HfZrSe2Te2 (space group C2/m), sheet, 1 layer by PET-MAD-S 1.6 (machine-learned potential) (remark: doubtful: it includes the strain energy of another functional's geometry) => formation energy -1.27 eV per atom